First-principles data

1. the reactant complex of the gas-phase protolysis HfCl4 + H2O2 → Hf(OOH)Cl3 + HCl, singlet: ωB97X-D3(BJ) r(Hf–Cl) of the scissile bond 2.37 Å, MBO of the Hf–Cl bond that breaks in the reaction 0.99, r(H–O) of the scissile bond 0.98 Å, MBO of the H–O bond that breaks in the reaction 0.93, distance between the Hf and O atoms that become bonded in the reaction 2.36 Å, Mayer bond index of the Hf-O bond that the reaction creates 0.32
2. reaction of HfI4 with HCl to form HfClI3 and HI in the gas phase: ωB97X-D3(BJ) Hf–Cl internuclear separation for the new bond in the first-listed product 2.31 Å, Hf-Cl Mayer BO (bond formed, product 1) 1.20, Hirshfeld charge q(Hf) in the first product 0.45 e, H-I distance (new bond, second product) 1.61 Å, MBO of the newly formed H–I bond in product 2 0.99
3. intermediate of the gas-phase ligand exchange HfCl4 + Al(N(CH3)2)3 → Hf(N(CH3)2)Cl3 + Al(N(CH3)2)2Cl, singlet spin state, old bonds retained alongside the new: ωB97X-D3(BJ) r(Hf–Cl) of the scissile bond 2.69 Å, MBO of the Hf–Cl bond that breaks in the reaction 0.43, r(Al–N) of the scissile bond 1.89 Å, MBO of the Al–N bond that breaks in the reaction 0.72, distance between the Hf and N atoms that become bonded in the reaction 2.36 Å, Mayer bond index of the Hf-N bond that the reaction creates 0.49
4. exchange reaction HfCl4(g) + SiH2I2(g) → HfCl3I(g) + SiH2ClI(g): ωB97X-D3(BJ) Hf–Cl bond distance (reacting bond, first reactant) 2.31 Å, Mayer bond order of the reacting Hf-Cl bond in the first reactant 1.17, q(Hf) (Hirshfeld, reactant 1) 0.66 e, Si–I bond length (reacting bond, second reactant) 2.41 Å, Mayer bond order in reactant 2 of the Si–I bond involved in the reaction 1.18, silicon partial charge in reactant 2 (Hirshfeld scheme) 0.24 e
5. the transition state of the gas-phase reaction HfCp2Cl2 + Si(OH)2(OSiH3)2 → Hf(OSi(OH)(OSiH3)2)Cp2Cl + HCl, singlet path; second reactant: a molecular model of a geminal silanol; surface modeled: silica: ωB97X-D3(BJ) Hf···Cl separation in the bond undergoing cleavage 3.35 Å, Hf-Cl Mayer bond order (breaking bond) 0.38, H···O separation in the bond undergoing cleavage 1.12 Å, H-O Mayer bond order (breaking bond) 0.51, length of the forming Hf–O bond 2.13 Å, Mayer bond order of the incipient Hf···O bond 0.57
6. gaseous HfCl(NH2)2⁻, singlet, anion of: diamidochlorohafnium: ωB97X-D3(BJ) Hf–Cl interatomic distance 2.432 Å, center–ligand internuclear distance R(Hf–N) 2.059 Å, smallest ∠(Cl–Hf–N) 119 deg, θ_max(Cl–Hf–N) 128 deg, angle N-Hf-N 113 deg
7. activated complex in the gas-phase protolytic reaction between HfCl4 and H2O2 that yields Hf(OOH)Cl3 and HCl, on the singlet surface: ωB97X-D3(BJ) Hf···Cl separation in the bond undergoing cleavage 2.71 Å, Hf-Cl Mayer bond order (breaking bond) 0.44, H···O separation in the bond undergoing cleavage 1.43 Å, H-O Mayer bond order (breaking bond) 0.24, length of the forming Hf–O bond 2.15 Å, Mayer bond order of the incipient Hf···O bond 0.91
8. transition state for HfCl4 + Si(NH2)3 → HfCl3 + SiCl(NH2)3 in the gas phase, doublet path; second reactant: a molecular model of a K centre, which is a threefold Si with an unpaired electron; surface modeled: silicon nitride: ωB97X-D3(BJ) (remark: another of the model's groups binds in the highest saddle, which may lie too low) Hf···Cl separation in the bond undergoing cleavage 2.63 Å, Hf-Cl Mayer bond order (breaking bond) 0.43, length of the forming Si–Cl bond 2.22 Å, Mayer bond order of the incipient Si···Cl bond 0.79
9. gaseous HfCl2(OMe), name: dichloro(methoxo)hafnium: ωB97X-D3(BJ) center–ligand internuclear distance R(Hf–Cl) 2.351 Å, Hf–O interatomic distance 1.888 Å, angle Cl-Hf-Cl 124 deg, chlorine–hafnium–oxygen angle 118 deg
10. gaseous HfCl(OH)3⁺, doublet, cation of: chlorotrihydroxohafnium: ωB97X-D3(BJ) Hf–Cl interatomic distance 2.440 Å, shortest distance from the central hafnium atom to a ligand oxygen atom 1.878 Å, maximum Hf–O distance (central atom to ligand) 2.012 Å, smallest ∠(Cl–Hf–O) 66 deg, θ_max(Cl–Hf–O) 117 deg, minimum bond angle θ(O–Hf–O) 115 deg
11. exchange reaction HfCl4(g) + BH3(g) → HfHCl3(g) + BH2Cl(g): ωB97X-D3(BJ) Hf–Cl bond distance (reacting bond, first reactant) 2.31 Å, Mayer bond order of the reacting Hf-Cl bond in the first reactant 1.17, q(Hf) (Hirshfeld, reactant 1) 0.66 e, B–H bond length (reacting bond, second reactant) 1.20 Å, Mayer bond order in reactant 2 of the B–H bond involved in the reaction 0.98, boron partial charge in reactant 2 (Hirshfeld scheme) 0.18 e
12. TS of the silylation HfCl4(g) + SiH4(g) → Hf(SiH3)Cl3(g) + HCl(g), on the singlet surface: ωB97X-D3(BJ) Hf···Cl separation in the bond undergoing cleavage 2.67 Å, Hf-Cl Mayer bond order (breaking bond) 0.47, H···Si separation in the bond undergoing cleavage 2.09 Å, H-Si Mayer bond order (breaking bond) 0.17, length of the forming Hf–Si bond 2.79 Å, Mayer bond order of the incipient Hf···Si bond 0.77